Simulation summary

DFT (LDA) predicts that ordered KCaAs0.25P0.75 [#107] (remark: doubtful: it includes the strain energy of another functional's geometry) has a mixing energy relative to KCaAs and KCaP in the P4/nmm structure of 0.677 meV atom⁻¹.